{"formula": "FeIn3", "sg": "P42/mnm", "case": "on the lattice of RuIn3", "xc": "r2SCAN meta-GGA", "magnetic moment per atom [μ_B/atom]": 0.52}
{"formula": "Ti3Ge", "sg": "Pm-3n", "xc": "SG4", "density of states N(E) averaged over approximately E_F ± 0.2 eV [states/eV per atom]": 1.480, "polycrystalline shear modulus in the Voigt-Reuss-Hill approximation [GPa]": 60.45, "polycrystalline Young's modulus (Hill) [GPa]": 157.7, "c11 [GPa]": 237.5, "c12 [GPa]": 82.99, "c44 [GPa]": 51.27}